Calculated properties

* ordered Sn0.75Ge0.25Se, two-dimensional crystal: DFT-PBE (remark: doubtful) E_vac − E_VBM 4.45 eV
* CoCuSn2 in P-3m1: optB86b-vdW calculated energy band gap 0.00 eV
* RuCo4Ni2 in Cm, +1.6% biaxial strain in the (010) plane: DFT-PBEsol total magnetic moment per atom 1.09 μB/atom
* 24R-SiC in R3m, +3% biaxial strain in the (0001) plane, other dimensions held: MACE-MPA-0 (machine-learned potential) strain energy per atom 33.16 meV per atom, average in-plane stress (tensile positive) 15.72 GPa
* PbSnCO in P3m1: DFT-PBE (remark: doubtful: it includes the strain energy of another functional's geometry) enthalpy of formation 0.17 eV atom⁻¹
* ordered Ge0.25Si0.75O2 in P3: RPBE enthalpy of formation -2.26 eV atom⁻¹
* Ga4TeSeS2 in Cm: DFT-PBEsol V/N 22.3 A^3/atom
* Cd2HgS2Se in P3m1: DFT-PBEsol (remark: doubtful: it includes the strain energy of another functional's geometry) enthalpy of formation -0.45 eV atom⁻¹
* Y2AsTe2S in P-3m1: DFT-PBE enthalpy of formation -0.93 eV atom⁻¹
* CoMgTi4O8 in F-43m: HSE03 (remark: doubtful) calculated energy band gap 0.00 eV
* Pt3Zn3Sn2 in P-6m2, +3% biaxial strain in the (0001) plane, other dimensions held: DFT-PBEsol (remark: doubtful) density of states within about 0.2 eV of the Fermi energy 0.394 states/eV per atom
* ordered SnS0.5Se0.5 in Pmn21: DFT (LDA) (remark: doubtful: it includes the strain energy of another functional's geometry) enthalpy of formation -0.48 eV atom⁻¹
* B2 MgPd, +3% uniaxial strain along [001]: DFT (LDA) (remark: without LO-TO splitting) highest-frequency Γ mode without LO–TO splitting 264 cm-1
* orthorhombic SiSe2, +0.5% biaxial strain in the (100) plane: DFT (LDA) me* 0.55 m₀
* BaCa2PAs in P4mm, +1.6% biaxial strain in the (100) plane: HSE06@PBE calculated minimum direct band gap 2.370 eV
* SrPbZr2O6 in P4/mmm, on the lattice of SrCaZr2O6: HSE06@PBE calculated minimum direct band gap 4.568 eV
* ordered Si0.5Ge0.5 in P-3m1, +2.4% biaxial strain in the (11-20) plane: BLYP V/N 24.5 A^3/atom
* MgZnTe2 in Pmn21: DFT (LDA) calculated energy band gap 1.54 eV
* SnO2 in P3121: hybrid DFT (HSE06) (remark: doubtful: it includes the strain energy of another functional's geometry) energy relative to the P3221 phase 0.10 meV per atom
* B4AlNAs4 in R3m: BLYP calculated minimum direct band gap 1.353 eV
* CuSbTe2 in R3m: PBE+D3(BJ) calculated energy band gap 0.00 eV
* Sn3Zn2O5 in R-3m: MACE-MPA-0 (machine-learned potential) (remark: without LO-TO splitting) highest-frequency Γ mode without LO–TO splitting 410 cm-1
* ordered Cd0.2Hg0.8S in I-4m2, +4.5% uniaxial strain along [110], other dimensions held: PET-OMat-S (machine-learned potential) strain energy per atom 10.01 meV per atom, uniaxial stress (+ tensile, − compressive) 2.577 GPa
* Al4Ga3P5As2 in R3m: PET-OMAD-S (machine-learned potential) enthalpy of formation -0.47 eV atom⁻¹